Calculated properties

[PBEsol on HSE06 geometries] ZrSiO₄ (I4₁/amd), oxygen divacancy, charge -1, spin 1/2, about C2 symmetry, nucleus: Si with 3 O at 1.68 to 1.69 Å, 3.32 Å from the atom with the most spin, mean of 2 alike (remark: this charge is never the stable one): local spin population from Voronoi analysis = 0.021 electrons
[transition-state theory on RPBE//r2SCAN+rVV10] amorphous SiO₂ with an areal OH density of 4.1 groups/nm², reaction O-H* + O-TiI3* → (O)2TiI2* + HI (later ligand exchange; following O-H* + TiI4 → O-TiI3* + HI; the grafted Ti is bonded to one O and one OH of the surface), 1.45 nm² cell (remark: r2SCAN+rVV10 missed its lab check on barriers; one patch of a glass that a learned potential made): base-10 logarithm of the barrier-crossing rate constant in s⁻¹ at 100 °C = 8.0, base-10 logarithm of the barrier-crossing rate constant in s⁻¹ at 200 °C = 8.8, base-10 logarithm of the barrier-crossing rate constant in s⁻¹ at 300 °C = 9.4, base-10 logarithm of the barrier-crossing rate constant in s⁻¹ at 400 °C = 9.8